Computed values

r²SCAN+U+rVV10 run on CoCl2·4H2O in P21/c finished: EFG Vzz (Co) = 9.68 ×10²¹ V/m², (Vxx − Vyy)/Vzz at the Co site = 0.17, Co quadrupolar coupling magnitude = 98.3 MHz, highest pure quadrupole resonance frequency of cobalt = 21.0 MHz
r²SCAN+rVV10 run on C12H8MoN2O4Zn in P21/m finished: EFG Vzz (Zn) = -2.91 ×10²¹ V/m², (Vxx − Vyy)/Vzz at the Zn site = 0.15, Zn quadrupolar coupling magnitude = 8.58 MHz, highest pure quadrupole resonance frequency of zinc = 2.56 MHz, EFG Vzz (Mo) = 0.84 ×10²¹ V/m², (Vxx − Vyy)/Vzz at the Mo site = 0.77
r²SCAN run on Ca2 Ir4 Ni1 P3 in P-4m2 finished: EFG Vzz (Ca) = -0.95 ×10²¹ V/m², (Vxx − Vyy)/Vzz at the Ca site = 0.84, Ca quadrupolar coupling magnitude = 0.942 MHz, highest pure quadrupole resonance frequency of calcium = 0.187 MHz, EFG Vzz (Ni) = 1.31 ×10²¹ V/m², (Vxx − Vyy)/Vzz at the Ni site = 0.00
r²SCAN+U+rVV10 run on Ag1 Cl4 Co1 Rb1 in P21/m finished: EFG Vzz (Rb) = -1.83 ×10²¹ V/m², (Vxx − Vyy)/Vzz at the Rb site = 0.15, Rb quadrupolar coupling magnitude = 5.90 MHz, highest pure quadrupole resonance frequency of rubidium = 2.96 MHz, EFG Vzz (Ag) = -4.91 ×10²¹ V/m², (Vxx − Vyy)/Vzz at the Ag site = 0.76
r²SCAN+rVV10 run on Bi1 Br1 O2 Ra1 in Cmcm finished: EFG Vzz (Ra) = -8.67 ×10²¹ V/m², (Vxx − Vyy)/Vzz at the Ra site = 1, EFG Vzz (Bi) = -38.2 ×10²¹ V/m², (Vxx − Vyy)/Vzz at the Bi site = 0.44, Bi quadrupolar coupling magnitude = 390 MHz, highest pure quadrupole resonance frequency of bismuth = 63.9 MHz
r²SCAN+rVV10 run on Cu1 Fr1 S3 Yb1 in Cmcm finished: EFG Vzz (Fr) = 20.1 ×10²¹ V/m², (Vxx − Vyy)/Vzz at the Fr site = 0.43, EFG Vzz (Cu) = -3.14 ×10²¹ V/m², (Vxx − Vyy)/Vzz at the Cu site = 0.33, Cu quadrupolar coupling magnitude = 16.7 MHz, highest pure quadrupole resonance frequency of copper = 8.50 MHz
r²SCAN run on Dy5 Ni1 Pb3 in P63/mcm finished: EFG Vzz (Ni) = -2.20 ×10²¹ V/m², (Vxx − Vyy)/Vzz at the Ni site = 0.00, Ni quadrupolar coupling magnitude = 8.60 MHz, highest pure quadrupole resonance frequency of nickel = 4.30 MHz, EFG Vzz (Pb) = 29.7 ×10²¹ V/m², (Vxx − Vyy)/Vzz at the Pb site = 0.31
r²SCAN run on Y2NiSi3 in P6/mmm finished: EFG Vzz (Ni) = 0.32 ×10²¹ V/m², (Vxx − Vyy)/Vzz at the Ni site = 0.00, Ni quadrupolar coupling magnitude = 1.24 MHz, highest pure quadrupole resonance frequency of nickel = 0.622 MHz, EFG Vzz (Si) = 1.88 ×10²¹ V/m², (Vxx − Vyy)/Vzz at the Si site = 0.86
r²SCAN run on Ge1 Li2 Zn1 in P63/mmc finished: EFG Vzz (Li) = -0.02 ×10²¹ V/m², EFG Vzz (Zn) = 10.3 ×10²¹ V/m², (Vxx − Vyy)/Vzz at the Zn site = 0.00, Zn quadrupolar coupling magnitude = 30.5 MHz, highest pure quadrupole resonance frequency of zinc = 9.14 MHz, EFG Vzz (Ge) = -0.53 ×10²¹ V/m²
r²SCAN+rVV10 run on C16H15N3O3S in P-1 finished: EFG Vzz (S) = 2.39 ×10²¹ V/m², (Vxx − Vyy)/Vzz at the S site = 0.27, S quadrupolar coupling magnitude = 4.01 MHz, highest pure quadrupole resonance frequency of sulfur = 2.03 MHz
r²SCAN+U run on Ba1 Ge1 Mo1 O5 in C2/c finished: EFG Vzz (Ba) = 14.5 ×10²¹ V/m², (Vxx − Vyy)/Vzz at the Ba site = 0.16, Ba quadrupolar coupling magnitude = 82.9 MHz, highest pure quadrupole resonance frequency of barium = 41.6 MHz, EFG Vzz (Ge) = 1.49 ×10²¹ V/m², (Vxx − Vyy)/Vzz at the Ge site = 0.07
r²SCAN run on Al6 Ga1 Mg1 in Amm2 finished: EFG Vzz (Mg) = 0.27 ×10²¹ V/m², (Vxx − Vyy)/Vzz at the Mg site = 0.62, Mg quadrupolar coupling magnitude = 1.31 MHz, highest pure quadrupole resonance frequency of magnesium = 0.369 MHz, EFG Vzz (Ga) = 0.64 ×10²¹ V/m², (Vxx − Vyy)/Vzz at the Ga site = 0.52
r²SCAN run on Cr1 Ta3 in Immm finished: EFG Vzz (Cr) = -0.71 ×10²¹ V/m², (Vxx − Vyy)/Vzz at the Cr site = 0.95, Cr quadrupolar coupling magnitude = 2.56 MHz, highest pure quadrupole resonance frequency of chromium = 1.46 MHz
r²SCAN run on Ti2AlSb3 in P-4m2 finished: EFG Vzz (Ti) = 1.48 ×10²¹ V/m², (Vxx − Vyy)/Vzz at the Ti site = 0.63, Ti quadrupolar coupling magnitude = 8.82 MHz, highest pure quadrupole resonance frequency of titanium = 1.81 MHz, EFG Vzz (Al) = -2.61 ×10²¹ V/m², (Vxx − Vyy)/Vzz at the Al site = 0.00
r²SCAN run on Mg1 Rh2 Si1 in P4/mmm finished: EFG Vzz (Si) = -1.88 ×10²¹ V/m², (Vxx − Vyy)/Vzz at the Si site = 0.00
r²SCAN+U run on Mg14 Ni1 O16 Sr1 in P4/mmm finished: EFG Vzz (Sr) = -14.0 ×10²¹ V/m², (Vxx − Vyy)/Vzz at the Sr site = 0.00, Sr quadrupolar coupling magnitude = 103 MHz, highest pure quadrupole resonance frequency of strontium = 17.2 MHz, EFG Vzz (Ni) = 2.94 ×10²¹ V/m², (Vxx − Vyy)/Vzz at the Ni site = 0.00
r²SCAN run on Cs2HgPb in Cmcm finished: EFG Vzz (Cs) = -2.73 ×10²¹ V/m², (Vxx − Vyy)/Vzz at the Cs site = 0.30, Cs quadrupolar coupling magnitude = 0.227 MHz, highest pure quadrupole resonance frequency of cesium = 0.048 MHz, EFG Vzz (Pb) = -26.1 ×10²¹ V/m², (Vxx − Vyy)/Vzz at the Pb site = 0.35
r²SCAN+rVV10 run on Cu1 Se4 Sr1 Th1 in P21/m finished: EFG Vzz (Sr) = 2.01 ×10²¹ V/m², (Vxx − Vyy)/Vzz at the Sr site = 0.25, Sr quadrupolar coupling magnitude = 14.8 MHz, highest pure quadrupole resonance frequency of strontium = 2.45 MHz, EFG Vzz (Cu) = -3.86 ×10²¹ V/m², (Vxx − Vyy)/Vzz at the Cu site = 0.95
r²SCAN run on Ir1 Pt1 Ti2 in P4/mmm finished: EFG Vzz (Ti) = -0.40 ×10²¹ V/m², (Vxx − Vyy)/Vzz at the Ti site = 0.04, Ti quadrupolar coupling magnitude = 2.39 MHz, highest pure quadrupole resonance frequency of titanium = 0.513 MHz
r²SCAN run on Au6 Ca5 In1 in Immm finished: EFG Vzz (In) = 2.90 ×10²¹ V/m², (Vxx − Vyy)/Vzz at the In site = 0.29, In quadrupolar coupling magnitude = 54.1 MHz, highest pure quadrupole resonance frequency of indium = 8.96 MHz
r²SCAN run on N2 O1 Ta1 Y1 in Pnma finished: EFG Vzz (Y) = -3.74 ×10²¹ V/m², (Vxx − Vyy)/Vzz at the Y site = 0.23, EFG Vzz (Ta) = 35.6 ×10²¹ V/m², (Vxx − Vyy)/Vzz at the Ta site = 0.23, Ta quadrupolar coupling magnitude = 2730 MHz, highest pure quadrupole resonance frequency of tantalum = 582 MHz
r²SCAN run on BaFe2C2 in I4/mmm finished: EFG Vzz (C) = 1.57 ×10²¹ V/m², (Vxx − Vyy)/Vzz at the C site = 0.00
r²SCAN run on Bi1 F11 Pd2 in I4/mcm finished: EFG Vzz (Bi) = 1.05 ×10²¹ V/m², (Vxx − Vyy)/Vzz at the Bi site = 0.00, Bi quadrupolar coupling magnitude = 10.7 MHz, highest pure quadrupole resonance frequency of bismuth = 1.79 MHz
r²SCAN run on Y6Pt2N in P21/c finished: EFG Vzz (N) = -0.74 ×10²¹ V/m², (Vxx − Vyy)/Vzz at the N site = 0.86, N quadrupolar coupling magnitude = 0.367 MHz, highest pure quadrupole resonance frequency of nitrogen = 0.354 MHz